| formula | system | theory | Bader charge of the reacting Cu atom at the transition state [e] | Bader charge of the reacting Si atom at the transition state [e] | Bader charge of the reacting H atom at the transition state [e] |
|---|---|---|---|---|---|
| clean (111) facet of Cu | reaction SiH(NMe2)3 → Si(NMe2)3* + H* (SiH(NMe2)3 = tris(dimethylamino)silane), A = 0.88 nm² per cell | r2SCAN+rVV10 | -0.01 | 2.84 | -0.55 |